DFT results

We ran PBEsol on W<sub>3</sub>Ti in Immm, #71 and found that its DOS within ~0.2 eV of E<sub>F</sub> is 0.730 states/eV per atom, its average v<sub>F</sub> is 4.547 10⁵ m/s, its direction-averaged Drude plasma frequency is 5.948 eV and its (ρλ)_avg over directions is 8.497 10⁻¹⁶ Ω m².
We ran WC on SnAu<sub>2</sub>Ba in R-3m, #166 and found that its DOS within ~0.2 eV of E<sub>F</sub> is 0.451 states/eV per atom and its average v<sub>F</sub> is 6.989 10⁵ m/s.
When Sn<sub>2</sub>PdLaSi in I4mm, #107 is calculated with HSE06, the DOS within ~0.2 eV of E<sub>F</sub> is 0.215 states/eV per atom.
We ran HISS on CoTa<sub>4</sub>P in I422, #97 and found that its DOS within ~0.2 eV of E<sub>F</sub> is 0.185 states/eV per atom.
When Sn<sub>4</sub>Ag<sub>2</sub>Pd in R-3m, #166 is calculated with PBEsol, the DOS within ~0.2 eV of E<sub>F</sub> is 0.428 states/eV per atom.
We ran r2SCAN on RhGe<sub>2</sub> in Fm-3m, #225 (on the lattice of RhSn2) and found that its DOS within ~0.2 eV of E<sub>F</sub> is 0.490 states/eV per atom and its average v<sub>F</sub> is 6.843 10⁵ m/s.
We ran AM05 on MnP-type NiSi (-3% uniaxial strain along [001], other dimensions held) and found that its DOS within ~0.2 eV of E<sub>F</sub> is 0.224 states/eV per atom, its E<sub>strained</sub> − E<sub>unstrained</sub> is 8.744 meV atom⁻¹ and its tension-positive uniaxial stress is -8.039 GPa.
We ran LDA on TiCuZnGa in Pmmm (on the lattice of TiAuZnGa) and found that its DOS within ~0.2 eV of E<sub>F</sub> is 0.772 states/eV per atom and its average v<sub>F</sub> is 3.513 10⁵ m/s.